{"compound": "CsNaAg2Cl4", "space_group": "I222", "method": "r²SCAN + spin-orbit coupling", "r2SCAN gap with SOC [eV]": 2.39}